DFT results

formula & method & remark & energy change on segregation from the lowest-energy site in bulk Cu (negative if energetically favourable) [eV] \\
\hline
grain boundary diffusion of Al along the Σ7 (321)[-111] symmetric tilt boundary in fcc Cu & RPBE & the same calculation in r2SCAN missed its lab check & -0.07 \\